Computed values

Migration of the B interstitial in hexagonal MoP (P-6m2, no. 187) (at the highest-energy saddle point for 3D diffusion, B coordinated by 2 P and 2 Mo) was studied in r²SCAN, where its minimum B-P distance equals 1.88 Å, its minimum B-Mo distance equals 1.95 Å, its separation of the boron atom from the closest ideal B-neighboring molybdenum lattice site equals 1.62 Å and its boron hopping distance equals 1.85 Å.